tetragonal AuIn3 in P4/mmm / PBE / elastic Debye temperature θ_D: 90.80 K
orthorhombic Nb2O5 (niobium(V) oxide) in Pmmn / PBEsol / elastic Debye temperature θ_D: 481.7 K
SiO2 in Pna21 / WC / elastic Debye temperature θ_D: 488.5 K [experimental value: SiO2 (quartz, P3121): Debye temperature = 570 K (298 K, from elastic constants, from room-temperature elastic constants)]
cubic Fe3Au in Pm-3m / WC / elastic Debye temperature θ_D: 308.0 K
bcc iron / rSCAN / elastic Debye temperature θ_D: 412.3 K [experimental value: Debye temperature = 467 K (bulk Fe, approximate value)]
hexagonal Y2STe2 in P-6m2 / PBE / elastic Debye temperature θ_D: 194.4 K
tetragonal ordered Zr0.5Ti0.5CoP in P-4m2 / LDA / elastic Debye temperature θ_D: 558.1 K
orthorhombic ordered In0.2Ga0.6Al0.2As in Imm2 / SevenNet-0 (machine-learned potential) / elastic Debye temperature θ_D: 255.4 K
tetragonal BaSrTiSnO6 in P4/nmm / rigid-ion Morse (force field) / elastic Debye temperature θ_D: 534.3 K
cubic Ti (titanium) in Fm-3m / PET-OMat-S (machine-learned potential) / elastic Debye temperature θ_D: 352.7 K [experimental value: Ti (P63/mmc): Debye temperature = 420 K (low-temperature value)]
hexagonal MoTiSi2 in P-6m2 / PBE / elastic Debye temperature θ_D: 508.5 K
bct tin in I4/mmm / PBE+D3 / elastic Debye temperature θ_D: 111.0 K [experimental value: Sn (metallic, I41/amd): Debye temperature = 200 K]